First-principles data

SrCdS2O8 [P-3m1]; r2SCAN; mean electron effective mass 0.60 m_e
orthorhombic InGa$_4$As$_4$P [#44]; LDA; mean electron effective mass 0.03 m_e
monoclinic CdMg$_2$Zn$_2$S$_2$Te$_3$ [#8]; PBEsol; mean electron effective mass 0.14 m_e
AlB2P2As [Imm2]; r2SCAN; mean electron effective mass 0.32 m_e